Simulation summary

| compound | space group | theory | result |
|---|---|---|---|
| quadruple perovskite LuCu$_3$Fe$_4$O$_{12}$ | - | r2SCAN+U | electrons per atom (filled shells, Fe 3d) 5.6; band centre from the valence band top (filled shells, Fe 3d) -5.52 eV; electrons per atom (filled shells, O 2p) 5.1; band centre from the valence band top (filled shells, O 2p) -3.09 eV |
| Al$_2$CrO$_5$ | C2/c | r2SCAN+U | field gradient Vzz (Al) 0.79 ×10²¹ V/m²; field gradient's asymmetry (Al) 0.58; quadrupole coupling size (Al) 2.79 MHz; highest NQR line (Al) 0.791 MHz; field gradient Vzz (Cr) 8.48 ×10²¹ V/m²; field gradient's asymmetry (Cr) 0.67 |
| VMo5Cr4 | P4/mmm | DFT-r2SCAN | log moment slope with log volume 10.8; hydrostatic bulk modulus 231 GPa |
| CuFeICl$_3$ | P1 | r2SCAN+U+rVV10 | energy above hull 109 meV/atom; density 3.61 g/cm³; formation energy with spin-orbit coupling -0.721 eV/atom |
| RbNaIn$_4$ | P6/mmm | DFT-r2SCAN | states at the Fermi level per eV per atom of its element (In 5s) 0.021; states at the Fermi level per eV per atom of its element (In 5p) 0.41 |
| Mg$_2$Ir$_5$ZnP$_2$ | P4/mbm | DFT-r2SCAN | states at the Fermi level per eV per atom of its element (Ir 5d) 0.27; states at the Fermi level per eV per atom of its element (Zn 3d) 0.015; states at the Fermi level per eV per atom of its element (P 3p) 0.13 |
| BaGe$_6$ | Cmcm | DFT-r2SCAN | reflectance (450 nm) 58 %; reflectance (550 nm) 54 %; reflectance (633 nm) 53 %; reflectance (650 nm) 53 % |
| CaRh$_2$Zn$_2$ | P4/mbm | DFT-r2SCAN | resistivity times mean free path along worst axis 20.8 ×10⁻¹⁶ Ω m² |
| LiMnSb | P4/nmm | DFT-HSE06 | calculated band gap 1.28 eV |
| La$_2$Pd$_2$Al | P4/mbm | DFT-r2SCAN | electrons per atom (filled shells, Al 3p) 2.0; band centre from the Fermi level (filled shells, Al 3p) -1.77 eV |
| Mg$_3$ZnSn$_2$ | Ibam | DFT-r2SCAN | bulk modulus 48 GPa |
| C$_{14}$H$_{24}$Cu$_2$O$_{22}$ | P$\bar{1}$ | r2SCAN+rVV10 | electrons per atom (filled shells, Cu 3d) 9.2; band centre from the valence band top (filled shells, Cu 3d) -1.67 eV; electrons per atom (filled shells, H 1s) 0.4; band centre from the valence band top (filled shells, H 1s) -7.02 eV; electrons per atom (filled shells, C 2p) 2.3; band centre from the valence band top (filled shells, C 2p) -5.64 eV |
| Ba2Zn4GaSn3 | P-4m2 | DFT-r2SCAN | states at Fermi level with spin-orbit coupling 0.30 per eV per atom |
| SrAg$_2$Al | P6$_3$/mmc | DFT-r2SCAN | states at the Fermi level per eV per atom of its element (Sr 4d) 0.46; states at the Fermi level per eV per atom of its element (Ag 4d) 0.062; states at the Fermi level per eV per atom of its element (Al 3p) 0.87 |
| V$_3$MoFe$_2$ | P4/mmm | DFT-r2SCAN | interband ε2 (3 eV) 22; interband ε2 (5 eV) 11 |
| Si3PH9 | P21/c | r2SCAN+rVV10 | elastic constant (C11) 13.6 GPa; elastic constant (C12) 3.2 GPa; elastic constant (C13) 3.6 GPa; elastic constant (C22) 12.0 GPa; elastic constant (C23) 6.1 GPa; elastic constant (C33) 10.2 GPa |